Simulation summary

* gaseous SiMe(OEt)⁻, doublet, anion of: ethoxo(methyl)silicon: ωB97X-D3(BJ) (remark: more diffuse functions might bind the anion more; the ion is at best metastable) zero-point energy 2.878 eV
* the gas-phase dissociation SiH(NsBu2)⁻ → Si(NsBu2) + H⁻: ωB97M-V//ωB97X-D3(BJ) (remark: not checked against measurements; more diffuse functions might bind the anion more) 0 K dissociation energy 2.60 eV
* 4H-silicon carbide, sulfur incorporated on the silicon sublattice, 4H, q = -2, Si site (4 × C at 1.88–1.89 Å): r2SCAN (remark: such values missed their lab check) initial-state C 1s core-level binding energy shift relative to the pristine crystal for an atom 2.7 Å from the defect center -2.31 eV, initial-state Si 2p BE shift vs. pristine bulk (2-atom average, 3.1 Å from defect center, 3rd highest value of 3 site types there) -0.70 eV, initial-state ΔEB(Si 2p) w.r.t. perfect crystal (one atom at r = 3.1 Å from defect center, 2nd highest value of 3 site types at this r) -0.57 eV, initial-state Si 2p core-level binding-energy shift relative to the perfect crystal (single atom 3.1 Å from the defect center, highest value among 3 inequivalent sites at that distance) -0.51 eV, initial-state C 1s core-level binding energy shift relative to the pristine crystal for an atom 3.1 Å from the defect center -0.62 eV, ΔEB(C 1s) relative to the perfect crystal (initial state, mean of 2 atoms 3.2 Å from the defect centre) -0.65 eV
* reduced-density amorphous InGaZnO4 (ρ = 4.75 g cm⁻³), Zn atom (neighbours O at 1.90, 1.99, 2.01 and 2.02 Å; nearest metal In at 2.97 Å; 4.32 Å from the defect) at an O vacancy (charge +1; the missing O was bonded to 1 In and 2 Zn; nearest metals In at 1.9 Å, Zn at 2.4 Å, Zn at 2.7 Å, Ga at 3.2 Å and Ga at 3.4 Å): HSE06 on r2SCAN geometries (remark: not checked against measurements; a learned potential made the glass; the isotropic part lacks core polarization; this form is never the stable one in HSE06) contact hyperfine coupling to the Zn-67 nucleus 20.4 MHz, smallest-magnitude ⁶⁷Zn A-tensor principal component 19.7 MHz, ⁶⁷Zn HFC tensor principal value of intermediate magnitude 19.9 MHz, principal ⁶⁷Zn hyperfine coupling constant of largest magnitude 21.7 MHz
* Pca2_1 ZrO2 (011) slab in vacuum (8 cation layers), polar axis ∥ c, adsorbate-free, P+ and P− faces refer to the as-cut slab: r2SCAN+rVV10 (remark: not checked against measurements; the film left that phase as it relaxed, and what it became depends on the search) effective coordination number (ECoN) of cation layer 1 from the positive polar face 5.6, effective coordination number (ECoN) of cation layer 2 from the positive polar face 6.5, effective coordination number (ECoN) of cation layer 3 from the positive polar face 6.3, effective coordination number (ECoN) of cation layer 4 from the positive polar face 6.4, effective coordination number (ECoN) of cation layer 5 from the positive polar face 6.4, effective coordination number (ECoN) of cation layer 6 from the positive polar face 6.3
* amorphous SiO2 with 4.1 OH per nm², reaction O-[C3H9Si]* + Ru(acac)2(CO)2 → O-Ru(acac)(CO)2* + [C3H9Si]acac (Ru(acac)2(CO)2 = bis(acetylacetonato)dicarbonylruthenium) at a full inhibitor layer of (dimethylamino)trimethylsilane (bound by SiMe3(NMe2) + H* → SiC3H9* + C2H7N; 2.8 per nm²), less one molecule per cell,, 1.45 nm² cell: rev-vdW-DF2//r2SCAN+rVV10 (remark: not checked against measurements; one patch of a glass that a learned potential made; the slab has a lower form) ΔEr for forming the adsorbed products from the non-interacting reactants 1.86 eV, reaction energy between isolated reactants and isolated products 1.81 eV
* Y at an W site in a-W2N, mean across local environments, one per site: r2SCAN (remark: not checked against measurements; a learned potential made the glass; only 2 sites gave a value; sites were chosen for an easy hop of the host's atom) activation barrier for a jump into an adjacent vacant W site 0.56 eV, vacancy-hop activation energy relative to W self-diffusion (migration barrier difference minus binding energy) -2.64 eV
* SrZn2Ge2 [I4/mmm], r2SCAN structure: HSE06 + Boltzmann transport with a constant mean free path (remark: the same calculation in r2SCAN missed its lab check) nH(295 K) from the magnitude of the mean Hall coefficient 1.91 ×10²² cm⁻³, 295 K Hall mobility per nm of MFP 0.994 cm²/(V s)
* zincblende gallium arsenide [F-43m], arsenic monovacancy, charge 0, spin 1/2, about Cs symmetry, nucleus: As with 4 Ga at 2.45 to 2.46 Å, 6.28 Å from the atom with the most spin, mean of 2 alike: r2SCAN on HSE06 geometries (remark: this charge is never the stable one) integrated spin magnetization in the atom's Voronoi volume 0.018 electrons
* amorphous In-Ga mixed oxide with a molar In-to-Ga ratio of 3:1, O atom (bonded to 3 In and 1 Ga; 3.23 Å from the defect) at interstitial H (charge -1; as a hydroxyl; nearest metals In at 2.6 Å, In at 2.6 Å, In at 2.7 Å, Ga at 2.8 Å and Ga at 2.9 Å): r2SCAN (remark: not checked against measurements; a learned potential made the glass; it may ionize in a larger cell; metals trap two of the electrons, and in HSE06 such forms are almost never as stable as charge +1; without the cell's charged background, about 0.2 eV higher per unit of positive charge; with the core hole its sign may differ) O 1s BE shift (initial state only) vs. mean O BE of the defect-free film 0.18 eV, change in the atom's initial-state O 1s binding energy on introducing the defect -0.03 eV
* silver at a Σ5 coincidence-site-lattice symmetric tilt boundary in fcc Cu, (310) plane and [001] tilt axis, Cu-site substitution, solute areal density 1.24 nm⁻²: r2SCAN shortest Ag–Cu interatomic distance 2.66 Å, Q_Bader of solute Ag -0.03 e, extra boundary-normal displacement of the grains compared with the clean boundary (positive = expansion) 0.03 Å
* 5-layer stack of BN in Ab Bc Ab Bc Cb stacking, stacking listed bottom to top, anions in uppercase: r2SCAN+rVV10 (remark: not checked against measurements) change in average atomic-site electrostatic potential from layer 1 to layer 2 (numbered from the bottom up) 139.0 mV, transferred electron density Δn from layer 1 (lower) to layer 2 (upper) -3.29 ×10¹² cm⁻², change in average atomic-site electrostatic potential from layer 2 to layer 3 (numbered from the bottom up) -114.6 mV, transferred electron density Δn from layer 2 (lower) to layer 3 (upper) 3.27 ×10¹² cm⁻², change in average atomic-site electrostatic potential from layer 3 to layer 4 (numbered from the bottom up) 117.8 mV, transferred electron density Δn from layer 3 (lower) to layer 4 (upper) -3.27 ×10¹² cm⁻²
* RhCl3 + NH3 → RhH(NH2)Cl3 (gas phase, oxidative addition): ωB97X-D3(BJ) (remark: a species has a lower, rearranged form) N···H separation in the product after cleavage of this bond 2.39 Å, product Mayer bond order for the broken nitrogen–hydrogen bond 0.00, d(Rh–N) of the new bond in the product 1.95 Å, MBO(Rh–N) for the new bond in the product 0.87, d(Rh–H) of the new bond in the product 1.49 Å, MBO(Rh–H) for the new bond in the product 0.92
* SiCl2* dissociation into SiCl* and Cl* on the Si-terminated C49-TiSi2(021) surface (a < c < b): RPBE//rev-vdW-DF2 forward activation barrier from the adsorbed reactant 0.66 eV, ETS relative to the gas-phase reactant -0.82 eV
* SiMe3Cl adsorbed on fluorinated α-Al2O3(0001), with 15.3 bridging F per nm², molecular adsorbate, areal density 0.73 nm⁻²: rev-vdW-DF2//r2SCAN+rVV10 (remark: not checked against measurements) adsorption energy (negative if bound) -0.29 eV
* aqueous conversion of [Hf(C3H6NO2)(OH)3(H2O)] (distorted octahedral, singlet, ligand bound by 1 amine N and 1 carboxyl O) to [Hf(C3H7NO2)(OH)4] (trigonal bipyramidal, singlet, ligand bound by 1 carboxyl O, protonated at amine N), balanced by liquid water; ligand, in any protonation state: β-alaninate: LC-ωPBE-D3(BJ)/SMD//B3LYP-D4 with no outer waters (remark: not checked against measurements) standard Gibbs free energy change at 25 °C 23.2 kJ mol⁻¹
* gaseous Ru(PhEt)(cod), name: (1,5-cyclooctadiene)(ethylbenzene)ruthenium: ωB97M-V//ωB97X-D3(BJ) (remark: not checked against measurements) IP_vert 6.63 eV, adiabatic ionization potential 5.98 eV
* half-Heusler MgAuSn, at the r2SCAN equilibrium geometry: LAK + Boltzmann transport with a constant mean free path (remark: the same calculation in r2SCAN missed its lab check) low-field ordinary Hall constant at 295 K (positive if hole-like) 2.25 ×10⁻¹⁰ m³/C
* cyclo[CH(SiH3)CHCHCHCH](ad) → C5H5(ad) + SiH3(ad) on MoSi2(112) (tetragonal, Si-terminated, C5H5 = cyclopentadienyl): harmonic transition-state theory on RPBE//rev-vdW-DF2 (remark: a much lower path may exist) log10(kf/s⁻¹) at 200 °C -0.6, log10(kf/s⁻¹) at 300 °C 1.9, log10(kf/s⁻¹) at 400 °C 3.7, log10 of the reactive sticking probability at 300 °C -11.7
* monoclinic ordered Ga0.125Al0.875N [Cm], nickel incorporated on the aluminum sublattice, ordered-alloy cell, site 2a, N coordination number 4, mean interatomic distance to these N atoms 1.90 Å: r2SCAN with HSE06 band edges (remark: less sure for a partly filled d or f shell; the host's gap may be too narrow; this method missed its lab check) (+/0) thermodynamic transition level above the valence band edge 0.68 eV, (+/0) thermodynamic transition level below the conduction band edge 4.55 eV, (0/-) thermodynamic transition level above the valence band edge 2.54 eV, (0/-) thermodynamic transition level below the conduction band edge 2.68 eV, (-/2-) thermodynamic transition level above the valence band edge 4.72 eV, (-/2-) thermodynamic transition level below the conduction band edge 0.51 eV
* amorphous In-Ga-Zn oxide (In:Ga:Zn = 1:1:2), O atom (neighbours Ga at 1.86 Å (which has 4 O), Zn at 1.96 Å (4 O), In at 2.08 Å (6 O)), defect-free, quenched sample 4, rearranged to a lower form, 1 eV broadening, energy scale calibrated to ZnO's measured peak: r2SCAN with half a core hole (remark: such values missed their lab check; a learned potential made the glass) oxygen K-edge XAS onset (0.25 Mb cross-section threshold) 532.15 eV, O K-edge XAS intensity-weighted average energy (IWAE, 528–548 eV) 538.70 eV, O K-edge NEXAFS peak position (1st of 2) 535.8 eV, O K-edge NEXAFS peak energy (2nd peak out of 2) 541.8 eV
* the gas-phase dissociation ZnMe2 → ZnMe + CH3: CCSD(T)//ωB97X-D3(BJ) (remark: not checked against measurements) BDE at 0 K 3.23 eV
* HfF4 on an a-HfO2 surface with an OH density of 6.7 nm⁻², molecular adsorbate, areal density 0.84 nm⁻²: r2SCAN+rVV10 (remark: one small patch, and a learned potential made the glass) surface deformation energy 2.38 eV, deformation energy of the adsorbate 3.80 eV, interaction energy between the deformed adsorbate and the deformed surface -9.65 eV, adsorption energy contribution from nonlocal vdW correlation -0.63 eV, change in vibrational zero-point energy (ZPE) due to adsorption 0.05 eV, ω_max of the adsorbate (harmonic) 592 1/cm
* gaseous RhI4, name: rhodium tetraiodide: B2GP-PLYP-D3(BJ)//ωB97X-D3(BJ) (remark: not checked against measurements; a ground state's spin is unsure; spin-contaminated; probably a little low, as the bonds to iodine come out too short) VDE of the anion 4.27 eV
* Si(111) with one F on each top Si atom, etch step (*Si)3Si• + CH3F(g) → (*Si)3SiF + CH3(g) (the dangling bond taking F from CH3F), surface area of 1.15 nm² per cell: r2SCAN+rVV10 zero-point energy correction to the pre-reaction adsorption energy 0.03 eV, ΔE_ZPE for the reaction, from isolated reactants to isolated products -0.18 eV
* gaseous RhCp(CO)(PF3), name: carbonyl(cyclopentadienyl)(trifluorophosphine)rhodium: ωB97M-V//ωB97X-D3(BJ) r_rms of the extra electron's orbital in the relaxed anion 2.2 Å
* HCOOH adsorbed on Mo(110), with half a layer of O in threefold hollows (2×1), coverage 0.89 per nm², intact: r2SCAN+rVV10 (remark: at best metastable, as a reacted form is lower in r2SCAN+rVV10) d_min(O_ads-Mo_surf) 2.20 Å, shortest H···O hydrogen-bond distance in O-H···O, adsorbate as donor 1.44 Å, largest adsorption-induced change in O-H bond length 0.089 Å, largest adsorption-induced change in C-O bond length -0.068 Å, largest adsorption-induced change in C-H bond length -0.006 Å
* sinoite (disilicon dinitride oxide), titanium incorporated on the silicon sublattice, charge -2, spin 1, about C1 symmetry, nucleus: Si with 1 O at 1.64 Å and 3 N at 1.64 to 1.75 Å, 3.31 Å from the atom with the most spin: r2SCAN on HSE06 geometries (remark: this charge is never the stable one; the ground state is unsure; the isotropic part lacks core polarization) ²⁹Si Fermi contact term -31.7 MHz, ²⁹Si dipolar hyperfine coupling T (A∥ = a_iso + 2T) -0.79 MHz
* hexagonal zirconium [P63/mmc], O interstitial at the (0001) I2 stacking fault: PBEsol on r2SCAN geometries (remark: not checked against measurements) segregation energy at the lowest-energy site in the fault (negative = bound) -0.020 eV
* a (100) superlattice of rutile TiO2 and SnO2, 1 and 3 cation planes in turn, stress-free, space group P2: r2SCAN+rVV10 (remark: not checked against measurements) oxygen character of the valence-band-edge states 1, Sn weight at the conduction band minimum (CBM) 0.35, Ti weight at the conduction band minimum (CBM) 0.34, O weight at the conduction band minimum (CBM) 0.31
* the gas-phase dissociative electron attachment e⁻ + SiHClI → SiHI⁻ + Cl: PBE0-D3(BJ)//ωB97X-D3(BJ) (remark: not checked against measurements) thermochemical threshold Eth(0 K) 1.88 eV
* w-Al0.67Sc0.33N with 12.5% Ti and 4.17% compensating vacancies on the cation sublattice, zero stress, one Al24Sc16Ti6N48 SQS supercell, coherent switching path through the planar layered-hexagonal structure: r2SCAN+rVV10 (remark: not checked against measurements) switching barrier Eb 17.2 meV per formula unit, ΔE(reversed − initial), same dopant site occupancy 3.0 meV per formula unit, Ps along c (ΔP/2) 78.8 μC/cm²